DFT results

compound; symmetry; system; method; remark; result
Ba10N4SeS3; P1; -; HSE06; -; "calculated smallest direct gap 1.551 eV; shear modulus (Hill average) 14.17 GPa; Young's modulus (Hill average) 36.97 GPa; Poisson's ratio (Hill average) 0.305; longitudinal speed of sound in a polycrystal 3.249 km/s; transverse speed of sound in a polycrystal 1.722 km/s"
C12H8AuN5O3; C2; ε_biax = +1.5% in the (001) plane, all other strains zero; LDA; -; calculated smallest direct gap 1.095 eV
SrInCuS2Se; Cmcm; -; AK13; -; calculated smallest direct gap 0.925 eV
HfSn3O8; Cmmm; -; PBE0@PBE; -; calculated smallest direct gap 4.397 eV
zinc tin nitride; P21/c; -; HSEsol; -; calculated smallest direct gap 1.298 eV
Cu2ZrS3; P21/m; -; DD-RSH-CAM; -; calculated smallest direct gap 1.702 eV
CsInBiH; P3m1; (0001) biaxial strain, ε = -2%; sX-LDA; doubtful; calculated smallest direct gap 0.228 eV
Ge2Bi2S5; Cm; -; MGGAC; -; calculated smallest direct gap 1.121 eV
SrPS4; P-1; -; DD-PBE0; -; calculated smallest direct gap 3.704 eV
InAl5As5Sb; Cm; -0.8% strain applied along the [010] axis; B1WC; -; calculated smallest direct gap 1.705 eV
Cd3P2O8; P-1; -; LDA; -; calculated smallest direct gap 2.625 eV
ordered Cd0.375Hg0.625O; P1; P = 8 GPa; HSE06+D3(BJ); -; calculated smallest direct gap 1.528 eV
AgCdSbS4; I-4; -; RS-DDH; -; calculated smallest direct gap 2.363 eV
C14H10N2; P21/c; P = 1 GPa; HSE06+D3(BJ); -; calculated smallest direct gap 3.381 eV
PdTe2Br6; P-1; at 6 GPa; LDA; -; calculated smallest direct gap 0.861 eV
In5GaSb6; C222; -; Hartree-Fock; -; calculated smallest direct gap 5.393 eV